First-principles data

We ran r²SCAN ΔSCF on r²SCAN+rVV10 geometries on a Si atom (bonded to 2 N and 2 C) of intact adsorbed SiMe2(NMe2)2 on clean (100) surface of TiN (surface coverage 0.86 nm⁻²) (remark: its lab check passed, but had no case like this; the hole is probably overscreened in this small cell) and found that its Si 2p3/2 core-level binding energy relative to EF (calibrated against one experimental peak) is 103.17 eV.
We ran r²SCAN+rVV10 on α-cristobalite SiO2(101) with 4.9 F per nm², after replacing 2.5 O per nm² by 2 F each (1.63 nm² cell) and found that its number of severed backbonds in the slab cell is 0.0.
We ran rev-vdW-DF2//r²SCAN+rVV10 on the reaction [C4H12NSi]* + Ru(tmm)(CO)3 → [C4H12NSi]Ru(tmm)(CO)2* + CO (Ru(tmm)(CO)3 = tricarbonyl(trimethylenemethane)ruthenium) at a full inhibitor layer of bis(dimethylamino)dimethylsilane (bound by SiMe2(NMe2)2 + H* → SiC4H12N* + C2H7N; 2.0 per nm²) on β-Si3N4(0001) with 6.0 × 10¹⁴ cm⁻² OH and 6.0 × 10¹⁴ cm⁻² NH (simulation cell cross-section 1.50 nm²) (remark: not checked against measurements; the slab has a lower form) and found that its E(adsorbed products) − E(separated reactants) is 0.84 eV and its overall reaction energy, separated reactants to separated products is 0.96 eV.
We ran LAK on r²SCAN geometries on an O atom (bonded to 4 Zn at 1.87 to 1.98 Å) in amorphous In-Zn-O with In:Zn = 1:5 (defect-free, melt-quenched sample 1) (remark: such values missed their lab check; a learned potential made the glass; the sign means little, as η is near 1) and found that its oxygen-17 quadrupolar coupling C_Q is 1.32 MHz.
We ran r2SCAN on a Ga atom (bonded to 5 O; 3.48 Å from the defect) at an O vacancy holding two H (charge +2; as one H on metal and a hydroxyl; the missing O was bonded to 1 In and 2 Ga; nearest metals Ga at 1.8 Å, In at 2.1 Å, Ga at 2.2 Å, In at 3.3 Å and Ga at 3.6 Å) in amorphous In-Ga-O with In:Ga = 1:2 (remark: such values missed their lab check; a learned potential made the glass; the structure isn't a minimum in HSE06) and found that its nuclear quadrupole coupling constant C_Q of ⁷¹Ga is -10.4 MHz and its electric-field-gradient (EFG) asymmetry η is 0.79.
When the gas-phase reaction GaCl2(NHtBu) → GaCl2 + NHtBu is calculated with a collision-limit estimate on ωB97M-V//PBE0-D3(BJ) (remark: not checked against measurements), the log10 of an upper bound on the high-pressure rate constant in s⁻¹ at 200 °C is -17.8, the log10 of an upper bound on the high-pressure rate constant in s⁻¹ at 300 °C is -11.3 and the log10 of an upper bound on the high-pressure rate constant in s⁻¹ at 400 °C is -6.7.
We ran r2SCAN on an O atom (bonded to 3 In; 2.83 Å from the defect) (the lower in shift of 2 such) at interstitial H (charge +1; as a hydroxyl; nearest metals In at 2.7 Å, In at 2.8 Å, In at 3.1 Å, In at 3.2 Å and In at 3.2 Å) in amorphous In2O3 (a-In2O3) (remark: not checked against measurements; a learned potential made the glass; includes a lasting rearrangement of the glass; without the cell's charged background, about 0.2 eV higher per unit of positive charge; with the core hole its sign may differ) and found that its ΔEB(O 1s, initial state) with respect to the pristine-film O average is -0.42 eV and its ΔEB(O 1s, initial state) with respect to the same site in the defect-free cell is 0.13 eV.
We ran RPBE on rescaled rev-vdW-DF2 geometries on Cl-doped Ti(0001) (one substitutional dopant, site 2.2 Å below the surface) (Cl shifts off the site during geometry optimization) (remark: the same calculation in rev-vdW-DF2 missed its lab check on pure metals; magnetic, but relaxed without spin; a whole plane shifted sideways, so it may depend on the slab's size; metastable, as a structure with a displaced host atom lies lower; reference state: a whole plane shifted sideways, so it may depend on the slab's size) and found that its segregation energy ΔE_seg referenced to a like site 4.5 Å beneath the surface (negative values favour this site) is 0.04 eV.